First-principles data

formula	case	theory	remark	Ta 4f BE shift vs. TaF5(g) (solid from E_F, gas from E_vac) [eV]	ΔE_B(Ta 4f) relative to the mean line inside the electrode [eV]
TaN–monoclinic HfO2–TaN junction with all three layers (001)-oriented	Ta atom (bonded to 6 N at 2.02 to 2.44 Å and 2 Ta at 2.72 to 2.76 Å; 2.0 Å into the electrode from the electrode's outer plane) in a stack	r2SCAN ΔSCF	atoms' shifts narrowly missed their lab check; one small model of the interface; the stack has a lower, rebuilt form	-12.18	-0.23